Calculated properties

hexagonal IrRh<sub>2</sub>Co<sub>9</sub> (P-62m, No. 189) was studied in PET-OMat-S (machine-learned potential), where its bulk elastic modulus equals 189 GPa.
Within DFT-r2SCAN, a neutral Si-on-S antisite in tetragonal SiS<sub>2</sub> (in the silicon-rich limit, using a cell of 24 atoms) is found to have a defect formation energy of 2.72 eV.
Within revTPSS, O substituting for F in AgAuF4 (I4/mcm) (12.5% O) is found to have a net spin magnetisation per cell of 1 Bohr magnetons and a largest atomic spin magnetic moment of 0.302 Bohr magnetons.
Within PET-OMat-S (machine-learned potential), a neutral Si vacancy in alpha-quartz SiO<sub>2</sub> (P3<sub>1</sub>21, No. 152) (in the silicon-rich limit, using a cell of 27 atoms) is found to have a defect formation energy of 15.89 eV.